formula & space group & theory & remark & mixing enthalpy with respect to Pm-3m Zr3TaC and Pm-3m Ge3TaC [meV/atom] \\
\hline
ZrGe5Ta2C2 & I4/mmm, tetragonal & PET-MAD-S 1.6 (machine-learned potential) & doubtful: the cell and its end members may not have kept one structure & -178.8 \\